Calculations on AgIn$_{2}$ in #123 with LAK yield a ΔE$_{f}$ of 0.0 eV per atom.
With PBEsol, we obtain for NaYIn$_{2}$Br$_{6}$ in #146 a ΔE$_{f}$ of -1.4 eV per atom.
Calculations on FePtPdCu in #22 with optPBE-vdW yield a calculated energy gap of 0.0 eV.
Calculations on Co$_{2}$Al$_{2}$Ge in #164 with SevenNet-0 (machine-learned potential) yield a Hill-averaged shear modulus G$_{H}$ of 48.86 GPa, an isotropic Young's modulus in the Voigt–Reuss–Hill (VRH) scheme of 130.3 GPa, a C11 of 194.5 GPa, a C12 of 110.0 GPa, a C13 of 85.23 GPa and a C33 of 222.5 GPa.